| Formula | Space group | System | Theory | Remark | Result |
|---|---|---|---|---|---|
| elementary step MoF5* → MoF4* + F* on B-covered Mo(110) with 23.2 preadsorbed B atoms per nm² | - | A = 1.12 nm² | optB88-vdW//rev-vdW-DF2 | the same calculation in rev-vdW-DF2 missed its lab check on clean surfaces' barriers; the saddle has no imaginary mode on a rigid slab | energy of the transition state relative to the gas-phase reactant -2.12 eV; energy of the transition state less that on the clean surface, both relative to the gas 1.87 eV |
| non-crystalline InGaZnO4 | - | O atom (bonded to 2 In and 1 Zn at 2.04 to 2.10 Å), no defects, quench #5 | DFT (r2SCAN) | such values missed their lab check; a learned potential made the glass | quadrupole coupling C_Q of ¹⁷O 3.83 MHz; field-gradient asymmetry η 0.42 |
| the gas-phase reaction ZrCp2H2 → ZrCp2H + H | - | - | a collision-limit estimate on ωB97M-V//PBE0-D3(BJ) | not checked against measurements | log10 of an upper bound on the high-pressure rate constant in s⁻¹ (200 °C) -14.5; log10 of an upper bound on the high-pressure rate constant in s⁻¹ (300 °C) -8.9; log10 of an upper bound on the high-pressure rate constant in s⁻¹ (400 °C) -5.0 |
| ZrCl4 on Si-CH3-terminated α-cristobalite SiO2(101) (4.9 Si-CH3 per nm²) | - | non-dissociative adsorption, θ = 0.61 nm⁻² | r2SCAN+rVV10 | - | shortest nonbonded distance from adsorbate Zr to surface H 2.84 Å; largest change in Zr-Cl bond length on adsorption 0.012 Å |
| Ru (0001), bare | - | reaction RuO4 → RuO3* + O* at a full inhibitor layer of CF3COOH (bound by CF3COOH → C2O2F3* + ½ H2; 6.3 per nm²), supercell area of 1.57 nm² | r2SCAN+rVV10 | the inhibitors move aside, over an unknown barrier | Bader charge of the reacting O atom at the transition state -0.90 e |
| hydroxylated α-Al2O3(0001), with 15.3 bridging OH per nm² | - | F atom (in C5HF6O2, which has no bond to the surface; bonded to C; one of 6 alike) of reacted hexafluoroacetylacetone (enol) (split into C5HF6O2 (with no bond to the surface) and H (on O)), coverage 0.73 per nm² | r2SCAN+rVV10 | other products may be lower | bond length F-C 1.34 Å; height above the adsorbate-free surface's top heavy atom 4.7 Å |
| diamond cubic silicon | Fd-3m | technetium substitutional, charge 0, spin 1/2, about D2d symmetry, nucleus: Si with 3 Si at 2.36 Å and 1 Tc at 2.37 Å, 2.37 Å from the atom with the most spin, mean of 4 alike | hybrid DFT (HSE06) | the isotropic part lacks core polarization | principal ²⁹Si hyperfine value (smallest in size) 37.3 MHz; principal ²⁹Si hyperfine value (middle in size) 39.4 MHz; principal ²⁹Si hyperfine value (largest in size) 45.1 MHz |
| the gas-phase ligand exchange MoCl5 + Zn(C2H5)2 → Mo(C2H5)Cl4 + Zn(C2H5)Cl | - | - | ωB97X-D3(BJ) | - | Mo-Cl distance (reacting bond in the first reactant) 2.28 Å; Mo-Cl Mayer bond order (reacting bond in the first reactant) 1.13; Hirshfeld charge on the Mo in the first reactant 0.65 e; Zn-C distance (reacting bond in the second reactant) 1.96 Å; Zn-C Mayer bond order (reacting bond in the second reactant) 0.97; Hirshfeld charge on the Zn in the second reactant 0.48 e |
| amorphous mixed oxide of indium, gallium and zinc in the atomic proportions 1:3:2 | - | O atom (bonded to 2 Ga and 2 Zn; 2.54 Å from the defect) at an O vacancy holding one H (charge -1; as H on metal; the missing O was bonded to 3 Ga and 1 Zn; nearest metals Ga at 2.0 Å, Ga at 2.2 Å, Ga at 2.4 Å, Zn at 2.4 Å and Ga at 3.0 Å) | DFT (r2SCAN) | not checked against measurements; a learned potential made the glass; it may ionize in a larger cell; metals trap two of the electrons, and in HSE06 such forms are almost never as stable as charge +1; includes a lasting rearrangement of the glass; without the cell's charged background, about 0.2 eV higher per unit of positive charge; with the core hole its sign may differ | initial-state O 1s binding-energy shift (relative to its element's mean in the defect-free film) 0.29 eV; initial-state O 1s binding-energy shift (relative to the same atom without the defect) -0.12 eV |
| gas-phase fragmentation of precursor ion BF(OH)⁺ to product ion BF⁺ and neutral OH | - | - | ωB97M-V//ωB97X-D3(BJ) | not checked against measurements | dissociation energy at 0 K 7.51 eV |
| reaction Ti(Cp)* → Ti(cyclo[CCHCHCHCH])* + H* on Si-terminated TiSi(210) (axes b < c < a) | - | - | optB88-vdW//rev-vdW-DF2 | this method puts whole depositions too far uphill | reaction energy (each species adsorbed separately) 0.31 eV |
| O on Se's site beside a vacancy of Se across the layer in free-standing monolayer 2H-WSe2 | - | - | hybrid DFT (HSE06) | such sites, shapes and spins missed their lab check | net spin moment (charge -1) 1 μB; distance from the O atom to its nearest neighbour, W (charge -1) 2.04 Å; Bader charge of the O atom (charge -1) -1.16 e |
| β-gallium oxide | - | oxygen-site carbon, O site, CN = 3 (Ga), d_avg = 1.91 Å, M = 0 μB (q = +4), 1 μB (q = +3), metastable at q = +4 | DD-r2SCAN | it has rearranged away from the named sites; one charge is never the lowest (negative U); an unsure charge correction; the host also self-traps holes; such barriers missed their lab check, and real ones can be far lower | classical capture barrier from the configuration-coordinate curves (hole capture at charge +3) 0.24 eV; Marcus capture barrier (hole capture at charge +3) 0.23 eV |
| polar o-Hf0.5Zr0.5O2 with 6.25% of the cations replaced by Ti | - | Hf15Zr15Ti2O64 SQS (one configuration), (111) film strained biaxially by -3%, collective polarization reversal, o-t-o path | r2SCAN+rVV10 | - | volume per cation site (at the transition state) 32.85 Å³; calculated band gap (at the transition state) 3.33 eV |
| monoclinic (P21/c) HfO2 with Sc on 3.12% of the cation sites and Ta on 3.12% of the cation sites | - | stress-free, one quasi-random Hf30ScTaO64 cell | DFT (PBEsol) | - | mean static permittivity (at fixed strain) 18.5; lowest principal static permittivity (at fixed strain) 15.1; middle principal static permittivity (at fixed strain) 19.1; highest principal static permittivity (at fixed strain) 21.2 |
| B-substituted wurtzite AlN (25% of all cation sites) with substitution limited to every second c-plane cation layer | - | relaxed lattice, Al36B12N48 simulation cell, single ferroelectric domain | DFT-LDA | the same calculation in r2SCAN+rVV10 missed its lab check | piezoelectric constant d33 5.2 pm/V; piezoelectric constant d31 -2.1 pm/V; piezoelectric constant d15 -2.7 pm/V; piezoelectric constant d33,f of a clamped film (along c) 3.90 pm/V |